HSE06+D3(BJ)//r²SCAN+rVV10 run on a single Al adatom on monolayer h-BN (remark: the same calculation in r2SCAN+rVV10 missed its lab check on metal adatoms) finished: atomic adsorption energy with respect to the isolated atom (negative means binding) = -0.429 eV
HSE06 on r²SCAN geometries run on amorphous In-Ga-Zn oxide (In:Ga:Zn = 1:3:2), O atom (bonded to 1 In and 4 Zn; to 1 In and 3 Zn without the defect; 2.82 Å from the defect) at an O vacancy (charge 0; the missing O was bonded to 1 Ga and 3 Zn; nearest metals Zn at 1.2 Å, Ga at 1.4 Å, Zn at 3.0 Å, Zn at 3.2 Å and Ga at 3.2 Å) (remark: such values missed their lab check; a learned potential made the glass; includes a lasting rearrangement of the glass) finished: C_Q(¹⁷O) = 2.64 MHz
HSE06 on r²SCAN geometries run on underdense amorphous InGaZnO4 of density 5.24 g/cm³, Ga atom (bonded to 5 O; 3.85 Å from the defect) at an O vacancy with one H 2.4 Å away (charge -1; as H on metal; the missing O was bonded to 1 Ga and 2 Zn; the metals nearest to the vacant site are Zn at 1.5 Å, Ga at 1.6 Å, Zn at 1.6 Å, Zn at 3.5 Å and Ga at 3.6 Å) (remark: such values missed their lab check; a learned potential made the glass; metals trap two of the electrons, and in HSE06 such forms are almost never as stable as charge +1) finished: ⁷¹Ga quadrupole coupling constant (C_Q) = -8.8 MHz
r2SCAN run on monoclinic ZrO2 [P21/c], complex of a calcium-on-zirconium substitution and a hydrogen interstitial defect, in the q = -1 charge state finished: Bader atomic charge at a single Zr site (distance to defect centre: 3.7 Å) = 2.64 e, Bader atomic charge at a single Zr site (distance to defect centre: 3.8 Å) = 2.65 e
r2SCAN run on diamond (C), complex of substitutional nitrogen and substitutional nitrogen, charge 0, D3d symmetry, atom: the other of the defect's two N, with 3 C as neighbours finished: maximum eigenvalue of the atom's 3×3 on-site Hessian block (all other atoms frozen) = 52.4 eV/Å², self-force constant along the middle principal axis with the rest of the lattice frozen = 51.2 eV/Å², self-force constant along the softest principal axis with the rest of the lattice frozen = 29.7 eV/Å²
r²SCAN+rVV10//rev-vdW-DF2 run on the reaction Ni(CH2CHCH2)* + O* → Ni* + CH2CHCH2O* on Ni(111) (remark: the same calculation in rev-vdW-DF2 missed its lab check; only an estimate, as no saddle converged) finished: activation barrier with respect to the separately adsorbed reactants = 1.51 eV
HSE06 ΔSCF on r²SCAN+rVV10 geometries run on β-phase Ga2O3 (010) facet with a hydroxyl layer of 5.8 terminally bound and 5.8 bridge-bonded OH per nm², surface O atom (bonded to 2 Ga, and to Ga of the adsorbate; 1.8 Å below the adsorbate-free surface's top heavy atom) beside the adsorbed product of the step O-GaMe2* + N2O → O-GaMe(OMe)* + N2 (earlier: GaMe3 binds at O-H and loses Me as CH4), surface coverage 0.73 nm⁻² (remark: its lab check passed, but had no case like this; the product may have lower forms) finished: binding energy E_b of the oxygen 1s level with respect to the vacuum level of the surface without adsorbates (calibrated to one measured line) = 536.24 eV, XPS chemical shift of O 1s from the substrate component = 0.49 eV
harmonic transition-state theory on rev-vdW-DF2 run on elementary step Al(CH3CH(CH2)CH3)(CH3O)* → Al(CH3O)* + CH3CH(CH2)CH3* on Al-terminated D0_23 ZrAl3(110) (remark: this method missed its lab check on barriers) finished: decadic logarithm of the forward rate coefficient in s⁻¹ at 200 °C = 3.4, decadic logarithm of the forward rate coefficient in s⁻¹ at 300 °C = 5.1, decadic logarithm of the forward rate coefficient in s⁻¹ at 400 °C = 6.3, log10(k_rev/s⁻¹) at 300 °C, per site at unit coverages = 11.3
r²SCAN+rVV10 run on W/Mo(110) (single adatom, 3% biaxial compression) finished: shortest adatom–Mo bond length at the saddle point of the hop with the lowest activation energy = 2.35 angstrom, h_TS of the easiest hop (zero at the clean surface's outermost atom) = 1.86 angstrom, Bader partial charge at the lowest-barrier hop's transition state = -0.15 e, magnitude of the adatom's Hirshfeld magnetic moment (spin only) at the easiest hop's transition state = 0.00 μB
optB86b-vdW on r²SCAN geometries run on Mo3Al [Pm-3n], chromium-on-molybdenum substitution (remark: not checked against measurements) finished: defect formation energy of dissolved Cr, chemical potentials fixed by bulk Cr and bulk Mo = 0.45 eV
r²SCAN molecular dynamics run on fluorinated bixbyite Y2O3(111), with 9.3 F per nm², recoil ejection of O from the surface, kick along the outward normal to the O atom, which has 3 O-Y bonds to the surface and lies 0.35 Å below the highest atom, 1.94 nm² cell at 0 K (remark: not checked against measurements) finished: outward kinetic energy of escaped oxygen (estimated, 10.97 eV recoil) = 0.46 eV, outward kinetic energy of escaped oxygen (estimated, 14.18 eV recoil) = 3.79 eV
HISS + one-dimensional multiphonon theory with HSE06 coupling run on rutile SnO2 [P42/mnm], Sc on Sn's site, net spin 2 μB at charge +1 and 1 μB at charge 0 (remark: such values missed their lab check badly, and real capture can be far faster) finished: hole capture cross section by direct multiphonon emission at room temperature for the defect in charge state 0 = 6.4e-15 cm²